First-principles data

[AM05] PtCuPTe2 [No. 36]: density of electronic states g(E) within roughly 0.2 eV on either side of the Fermi level = 0.242 states/eV per atom
[r2SCAN] Cr5Pb [Cmmm] (remark: doubtful: it relaxed to a cell whose proportions differ from the given one's by over 8%): density of electronic states g(E) within roughly 0.2 eV on either side of the Fermi level = 0.542 states/eV per atom, spin polarisation of the electronic states near the Fermi level = -4.00 %, shear modulus (VRH average) = 48.65 GPa, Young's modulus (Voigt–Reuss–Hill average) = 120.2 GPa, maximum spin magnetic moment on a single atom = 3.458 μB, ν_H = 0.236
[optB88-vdW] Ba2SrNa [No. 35], on the lattice of Ba2SrCa: density of electronic states g(E) within roughly 0.2 eV on either side of the Fermi level = 1.101 states/eV per atom
[LDA (VWN)] Sc2RuCo [No. 123]: density of electronic states g(E) within roughly 0.2 eV on either side of the Fermi level = 0.579 states/eV per atom, ⟨v_F⟩ = 4.456 10⁵ m/s
[PBEsol] DyAg3Ga2 [No. 191], on the lattice of DyCu3Ga2 (remark: doubtful): density of electronic states g(E) within roughly 0.2 eV on either side of the Fermi level = 1.399 states/eV per atom, spin polarisation of the electronic states near the Fermi level = -71.54 %
[LDA] PbCrF6 [No. 166]: density of electronic states g(E) within roughly 0.2 eV on either side of the Fermi level = 0.801 states/eV per atom, spin polarisation of the electronic states near the Fermi level = 100 %, maximum spin magnetic moment on a single atom = 1.870 μB
[HSE12s+SOC] BaAgO2 [No. 123]: density of electronic states g(E) within roughly 0.2 eV on either side of the Fermi level = 0.126 states/eV per atom
[r2SCAN] Ta5Pt [No. 65]: density of electronic states g(E) within roughly 0.2 eV on either side of the Fermi level = 0.735 states/eV per atom, shear modulus (VRH average) = 73.00 GPa, Young's modulus (Voigt–Reuss–Hill average) = 197.5 GPa, ν_H = 0.353, aggregate compressional wave velocity V_P = 4.280 km s⁻¹, transverse acoustic velocity v_T in polycrystalline form = 2.041 km s⁻¹
[HISS] YCo2SiAs [I4mm]: density of electronic states g(E) within roughly 0.2 eV on either side of the Fermi level = 0.275 states/eV per atom, spin polarisation of the electronic states near the Fermi level = -0.53 %, maximum spin magnetic moment on a single atom = 1.006 μB
[LDA] HgGa4P4Te [No. 160]: density of electronic states g(E) within roughly 0.2 eV on either side of the Fermi level = 0.085 states/eV per atom
[r2SCAN] Cd5Se4Te [R-3m]: density of electronic states g(E) within roughly 0.2 eV on either side of the Fermi level = 0.123 states/eV per atom
[r2SCAN] Cu2In [No. 139]: density of electronic states g(E) within roughly 0.2 eV on either side of the Fermi level = 0.214 states/eV per atom, ⟨v_F⟩ = 12.55 10⁵ m/s, directionally averaged bare plasma frequency = 8.202 eV, bare in-plane plasma frequency ω_p,ab = 8.784 eV, ω_p ∥ c = 6.893 eV, ρ × λ (directional average) = 9.912 10⁻¹⁶ Ω m²
[AM05] Ti4MoPd [No. 123]: density of electronic states g(E) within roughly 0.2 eV on either side of the Fermi level = 1.235 states/eV per atom
[MS-PBEl] ScPdAuSn [No. 216], on the lattice of ScPdCuSn: density of electronic states g(E) within roughly 0.2 eV on either side of the Fermi level = 0.372 states/eV per atom, ⟨v_F⟩ = 6.701 10⁵ m/s
[LDA (VWN)] half-Heusler MgCuSb [F-43m]: density of electronic states g(E) within roughly 0.2 eV on either side of the Fermi level = 0.151 states/eV per atom
[r2SCAN] PdZn3 [P63/mmc]: density of electronic states g(E) within roughly 0.2 eV on either side of the Fermi level = 0.274 states/eV per atom
[HSE12s] YV2Al4 [I4/mmm], on the lattice of YNb2Al4: density of electronic states g(E) within roughly 0.2 eV on either side of the Fermi level = 0.475 states/eV per atom
[r2SCAN] La2Ni3Ge [No. 187]: density of electronic states g(E) within roughly 0.2 eV on either side of the Fermi level = 0.653 states/eV per atom
[HSE06] La2AuO2 [I4/mmm], on the lattice of Y2AuO2: density of electronic states g(E) within roughly 0.2 eV on either side of the Fermi level = 0.246 states/eV per atom
[r2SCAN] B2PSb [C2/m]: density of electronic states g(E) within roughly 0.2 eV on either side of the Fermi level = 0.357 states/eV per atom, ⟨v_F⟩ = 10.77 10⁵ m/s
[r2SCAN] CuAgHgSnSe2Te2 [No. 5], +1.6% biaxial strain in the (010) plane, other dimensions held: density of electronic states g(E) within roughly 0.2 eV on either side of the Fermi level = 0.087 states/eV per atom, energy difference ΔE with respect to the unstrained lattice = 4.670 meV atom⁻¹, mean in-plane stress σ_∥ (positive = tensile) = 1.539 GPa
[LDA] Cu3AsS2Se2 [No. 5]: density of electronic states g(E) within roughly 0.2 eV on either side of the Fermi level = 0.221 states/eV per atom
[PBEsol] B19 WIr [Pmma], +1.6% biaxial strain in the (001) plane: density of electronic states g(E) within roughly 0.2 eV on either side of the Fermi level = 0.605 states/eV per atom, ⟨v_F⟩ = 5.850 10⁵ m/s, energy difference ΔE with respect to the unstrained lattice = 16.90 meV atom⁻¹, mean in-plane stress σ_∥ (positive = tensile) = 11.43 GPa
[HSEsol+SOC] Hf2Pd3Ag [No. 99], +0.5% uniaxial strain along [001]: density of electronic states g(E) within roughly 0.2 eV on either side of the Fermi level = 0.260 states/eV per atom, energy difference ΔE with respect to the unstrained lattice = 0.287 meV atom⁻¹, σ (uniaxial, tension positive) = 1.039 GPa